First-principles data

[rev-vdW-DF2] substitutional Rh atom in the top layer of Ta(110) (remark: this method missed its lab check on pure metals): substitution energy E_sub (Rh on the Ta site, elemental solid reference states) = -1.38 eV, E_segr from a like site at 4.6 Å depth to this site (negative if exothermic) = -0.01 eV
[r2SCAN on r2SCAN+rVV10 geometries] hydroxylated α-cristobalite SiO2(101) (single silanols, 4.9 OH/nm²), Fe atom (in FeHS; bonded to S, and to 2 O of the surface) of the adsorbed product of the step O-Fe(C5H5)* + H2S → O-Fe(SH)* + CpH (earlier: FeCp2 binds at O-H and loses Cp as CpH), coverage 0.61 × 10¹⁴ cm⁻² (remark: the product may have lower forms): ground-state Bader charge of Fe = 1.23 e, m_spin at the Fe site (ground state) = 3.49 Bohr magnetons
[RPBE//rev-vdW-DF2] Al(N(CH3)2)3 adsorbed on Al-terminated θ-CuAl2(001) precovered with 6.6 I per nm², cell cross-section 1.83 nm^2 (remark: the same calculation in rev-vdW-DF2 missed its lab check on clean surfaces; it binds differently on the clean surface): change in E_ads with respect to the pristine surface (positive = less strongly bound) = 1.48 eV
[HSE06 on r2SCAN geometries] amorphous In-Ga-Zn oxide (In:Ga:Zn = 3:1:2), O atom (bonded to 2 In and 2 Ga; 3.58 Å from the defect) at an O vacancy holding two H (charge 0; as two H on metals; the missing O was bonded to 4 In; nearest metals In at 2.1 Å, In at 2.2 Å, In at 2.5 Å, In at 2.5 Å and Ga at 3.6 Å) (remark: such values missed their lab check; a learned potential made the glass): ¹⁷O C_Q = 3.92 MHz
[optB86b-vdW on r2SCAN geometries] tetragonal niobium trialuminide (NbAl3) in #139, substitutional Zn impurity at the Al site, energetically preferred site among the inequivalent ones (remark: not checked against measurements): Zn impurity formation energy, referenced to bulk Zn and bulk Al = 0.34 eV
[RPBE on r2SCAN geometries] hexagonal Ta2AlC in #194, La diffusing by the vacancy mechanism, occupying the Al lattice site, associated with a missing Al atom (remark: the same calculation in r2SCAN missed its lab check; an upper bound; diffusion in real samples may be far faster): Q with thermal equilibrium vacancies (relative to bulk Al) = 2.93 eV
[RPBE on rescaled r2SCAN geometries] an extra S atom in amorphous Ta36Si14N50, in one cell, at the most stable site, with nearby atoms Ta 2.42, Ta 2.44, Ta 2.47, Ta 2.51, N 2.72, N 2.75, Si 2.76 Å away, without zero-point energy (remark: not checked against measurements; a cell of the glass isn't fully settled; a most stable site has a host atom moved to another place, and a lower one may have been missed; a learned potential made the glass): solution energy E_s per dissolved atom at the energetically preferred site, from S2 gas (spin S = 1) = -0.84 eV
[HSE06] monoclinic tungstic oxide (WO3) in #14, Ru interstitial, chemical potentials referenced to the elemental phases (remark: a lower state may be missing; a hybrid suits this metal reservoir poorly; not checked against measurements): formation energy (charge +1, Fermi level at VBM) = -0.61 eV
[HSE06+D3(BJ)//r2SCAN+rVV10] a single Cu adatom on monolayer WSe2 under 3% of biaxial tension (remark: the same calculation in r2SCAN+rVV10 missed its lab check on metal adatoms): adatom adsorption energy E_ads (gas-phase atom as zero, negative if bound) = -1.183 eV
[r2SCAN] amorphous InGaZnO_x (In/Ga/Zn molar ratio 4/1/1), O atom (bonded to 3 In at 2.12 to 2.20 Å), melt-quench model no. 5, without defects (remark: such values missed their lab check; a learned potential made the glass): ¹⁷O C_Q = 3.25 MHz, EFG asymmetry parameter η = 0.60
[r2SCAN+rVV10//rev-vdW-DF2] SiH3SiH2 adsorbed on Si-terminated tetragonal WSi2(112) precovered with 4.0 N(CH3)2 per nm², 1.24 nm² cell (remark: the same calculation in rev-vdW-DF2 missed its lab check on clean surfaces): formation energy referenced to gas-phase SiH4 and H2 = -0.51 eV, change in E_ads with respect to the pristine surface (positive = less strongly bound) = 0.50 eV
[HSE06] orthorhombic hafnium dioxide (HfO2) in #29, complex of interstitial O and a substitutional Zr impurity at the Hf site, charge -1, spin 1/2, about C1 symmetry, nucleus: O with 1 O at 2.00 Å, 2 Hf at 2.06 to 2.07 Å and 1 Zr at 2.32 Å, part of the defect, 2.0 Å from the atom with the most spin (remark: this charge is never the stable one; the electron may be partly the host's own): integrated p spin density inside the atomic PAW sphere = 0.316 electrons
[HSE06 on r2SCAN geometries] amorphous In-Ga-Zn oxide (In:Ga:Zn = 1:1:2), O atom (bonded to 1 In and 2 Zn; 3.84 Å from the defect) at an O vacancy (charge 0; the missing O was bonded to 1 In and 2 Zn; nearest metals Zn at 1.9 Å, Zn at 2.0 Å, Ga at 2.7 Å, In at 2.7 Å and Zn at 3.5 Å) (remark: such values missed their lab check; a learned potential made the glass): ¹⁷O C_Q = 4.90 MHz
[HSE06 ΔSCF on r2SCAN geometries] 2H-MoS2 in P63/mmc, N on S's site next to Nb on Mo's site, 2H polytype, at the measured lattice, charge 0, atom: Nb with 1 N at 2.02 Å and 5 S at 2.46 to 2.49 Å, part of the defect (remark: such values missed their lab check, which had only other elements): Nb 3d core-level binding energy shift relative to substitutional Nb on the Mo site in charge state -1 = 0.52 eV
[rev-vdW-DF2] PH2 on Co/Si-terminated CoSi2(110) (remark: this method missed its lab check): formation energy referenced to gas-phase PH3 and H2 = -1.18 eV
[HSE06-D3(BJ)//r2SCAN+rVV10 with a ωB97M-V cluster correction] hydrogen-covered silicon (111) surface, reaction GeCl4(g) + H* → GeCl3* + HCl(g) (exchange with a surface group; the two bonds swap partners) at a surface Si atom, periodic surface cell, 1.15 nm² (remark: not checked against measurements): E_ads before reaction (negative = bound) = -0.40 eV, reaction energy ΔE, separated reactants → separated products = -0.29 eV, energy of reaction from isolated reactants to adsorbed products, before any product desorbs = -0.53 eV, ΔE_des of the gaseous product = 0.24 eV
[PBEsol + defect scattering theory] Al3Ta in I4/mmm, interstitial N next to a vacancy of Al, vacancy on the 4d Al site, D022 structure (remark: not checked against measurements; only the initial slope, as a whole at.% may add far less; spin-orbit coupling would change it): Δρ_0,avg/c in the dilute limit = 212 μΩ cm per at.%
[r2SCAN+rVV10] GaAs(100)-(2×2), ending in As-S pairs, band of the As-S stretch of S bonded to As and two Ga (one mode per cell), supercell cross-section 1.3 nm² (remark: not checked against measurements): IR band intensity per simulation cell (electric field along the surface normal) = 0.9 km/mol
[rev-vdW-DF2] CH3CH2O on the (0001) surface of ruthenium precovered with 11.8 fluorine atoms per nm², cell cross-section 1.02 nm^2: minimum bond length from adsorbed-species oxygen to surface ruthenium = 2.08 Å, longest C–H bond in the adsorbed species = 1.10 Å, adsorbate C–C bond length = 1.50 Å, C–O bond length in the adsorbate = 1.53 Å
[PBEsol] Ce-substituted Pca2₁ HfO2, 12.5% of cation sites, (001) film, in-plane biaxial strain 0%, a single quasi-random Hf28Ce4O64 configuration, best (lowest) unconstrained path found for reversing P in 32 f.u. (remark: not checked against measurements): polarization reversal barrier = 40.5 meV per formula unit
[r2SCAN] cubic zirconium mononitride (ZrN) in #225, under (111)[-1-12] shear, all other stress components relaxed (remark: past the first instability in r2SCAN): shear stress based on instantaneous area at a shear strain γ of 21% = 26.2 GPa, shear stress based on instantaneous area at a shear strain γ of 22.8% = 26.4 GPa, shear stress based on instantaneous area at a shear strain γ of 24.5% = 26.3 GPa, shear stress based on instantaneous area at a shear strain γ of 26.2% = 25.7 GPa, shear stress based on instantaneous area at a shear strain γ of 28% = 25.0 GPa
[r2SCAN] substitutional chlorine impurity (Cl_O) in amorphous InGaZnO4 prepared by melt quenching at 270 K/ps, O site originally coordinated by Ga (1.84 Å), two Zn (2.05 and 2.18 Å) and In (2.14 Å) (remark: a learned potential made the glass; not checked against measurements; one site in one model; one of its charges may have a lower form; in a larger cell the conduction band may take its electrons; includes a lasting rearrangement of the glass): (+1/−1) level's depth below the conduction band minimum = -0.94 eV
[DD-RSH-CAM] stibnite antimony(III) sulfide, substitutional P impurity at the S site, substitutional on Wyckoff letter c (multiplicity 4), antimony coordination number 3, mean neighbour distance 2.72 Å (remark: an unsure finite-size correction; this method missed its lab check): (+5/−1) level relative to the valence band maximum = 0.69 eV, (+5/−1) level's depth below the conduction band minimum = 1.12 eV
[HSE06 ΔSCF on r2SCAN geometries] a-In-Ga-O (cation ratio In:Ga = 2:1), In atom (with a share of the trapped electrons; neighbours O at 2.16, 2.18, 2.25, 2.39 and 2.46 Å; nearest metal In at 2.81 Å; 3.01 Å from the defect) at interstitial H (charge -1; as a hydroxyl; nearest metals Ga at 2.4 Å, In at 2.5 Å, In at 2.6 Å, In at 2.6 Å and In at 2.9 Å) (remark: not checked against measurements; a learned potential made the glass; it may ionize in a larger cell; metals trap two of the electrons, and in HSE06 such forms are almost never as stable as charge +1; without the cell's charged background, about 0.2 eV higher per unit of positive charge): XPS chemical shift ΔE_b of the In 3d level relative to its mean in the defect-free film = -0.42 eV
[r2SCAN+rVV10] isolated Al adatom at an Mg-alloyed A-type step edge on Al(111) (Mg in alternate edge sites) (remark: this method missed its lab check on metal adatoms; the adatom is metastable, as it's lower once it enters or rearranges the surface; the added element's arrangement is assumed): atomic adsorption energy at the ascending step edge, relative to the free atom (negative if bound) = -3.549 eV
[r2SCAN] hexagonal tungsten carbide (WC) in #187, Fe diffusing by the vacancy mechanism, occupying the W lattice site, associated with a missing W atom: net Bader charge of the Fe atom in the transition state = 0.87 e, magnetic moment of Fe at the transition state = 2.32 Bohr magnetons, relaxation volume at the saddle point = -2.2 Å3, nearest iron-carbon distance at the transition state = 2.19 Å, nearest iron-tungsten distance at the transition state = 2.82 Å
[rev-vdW-DF2//r2SCAN+rVV10] reconstructed clean C54-TiSi2(001) after adsorption of 0.6 Br per nm², reaction 1/2 Br2(g) → Br(surface), 1.57 nm^2 surface supercell (remark: not checked against measurements; a rebuilt layer, which a real surface needn't reach): mean ΔE_rxn from zero up to this coverage = -2.26 eV
[G0W0@ωB97X-D3(BJ)//ωB97X-D3(BJ)] gaseous LaCp2H, name: bis(cyclopentadienyl)hydridolanthanum (remark: not checked against measurements): BE of occupied level 1 (levels counted from the highest, degeneracies grouped) = 8.0 eV, BE of occupied level 2 (levels counted from the highest, degeneracies grouped) = 8.5 eV, BE of occupied level 3 (levels counted from the highest, degeneracies grouped) = 8.8 eV, BE of occupied level 4 (levels counted from the highest, degeneracies grouped) = 12.2 eV, BE of occupied level 5 (levels counted from the highest, degeneracies grouped) = 12.9 eV, BE of occupied level 6 (levels counted from the highest, degeneracies grouped) = 13.1 eV
[RPBE//rev-vdW-DF2] RuH2(PF3)4 on Al/Ru-terminated RuAl(110) (remark: the same calculation in rev-vdW-DF2 missed its lab check; a pose with a barely broken bond is lower; some starts fell apart, so it may be short-lived): adsorbate binding energy (negative = attractive) = 0.35 eV, ΔE_form (ref. Ru(s), HF(g), PH3(g), H2(g)) = -5.38 eV
[binary-encounter-Bethe (BEB) theory on G0W0 levels//ωB97X-D3(BJ)] gaseous FeCl, name: iron monochloride (remark: not checked against measurements; a ground state's spin is unsure): Maxwellian electron-impact ionization rate coefficient at T_e = 2 eV = 4.2e-16 m³/s, Maxwellian electron-impact ionization rate coefficient at T_e = 3 eV = 2.7e-15 m³/s, Maxwellian electron-impact ionization rate coefficient at T_e = 5 eV = 1.4e-14 m³/s, Maxwellian electron-impact ionization rate coefficient at T_e = 10 eV = 6.2e-14 m³/s
[r2SCAN] beta-gallia in #12, complex of a vacant O site and a substitutional Zr impurity at the Ga site, with the Ga site 6-coordinated by O (⟨d⟩ = 2.00 Å) and the O site 3-coordinated by Ga (⟨d⟩ = 1.87 Å), net spin moment 0 μ_B at q = +1, 1 μ_B at q = 0 (remark: the pair isn't bound at some charges; one charge would lose its carrier to a band; such energies were too low in their lab check): E_abs for electron photoemission to the conduction band from q = 0 (vertical) = 1.04 eV
[r2SCAN] 2H-aluminum nitride, complex of a substitutional Si impurity at the Al site and a substitutional Ge impurity at the Al site, charge state -2 (remark: such values missed their lab check): initial-state shift in N 1s core-electron binding energy (ΔCEBE) from its perfect-crystal value, for a single atom 5.7 Å from the defect center = -1.27 eV, initial-state N 1s core-level binding-energy shift relative to the perfect crystal, averaged over 2 atoms 6.2 Å from the defect center = -1.19 eV